First-principles data

Crystal, Symmetry, Case, Method, Remark, Surface energy [J/m²]
Sn2FeZr6, P-62m, (21-30) slab, r²SCAN, -, 1.62
CaSrF4, Cmc21, "(0 4 1) slab, another cut", r²SCAN+rVV10, may be polar, 0.72
AlCuNi, P4mm, "(1 0 3) slab, no spin", r²SCAN, -, 1.75
delafossite LuAgO2, R-3m, (01-12) surface, r²SCAN, -, 0.84